With r2SCAN meta-GGA, we obtain for orthorhombic Ac3Sb2N (Pnma, no. 62) a calculated band gap of 0.32 eV.
With HSE06+D3, we obtain for NiPt17S36 (P-1) a density of 7.76 g/cm³ and an energy above competing phases of 32 meV/atom.
With HSE06 hybrid DFT, we obtain for rhombohedral Ga2ZrTe4 (R3m, no. 160) a calculated band gap of 0.00 eV.
With r2SCAN meta-GGA, we obtain for the (001) surface of tetragonal VZn (P4/nmm, no. 129) a surface energy of 1.31 J/m².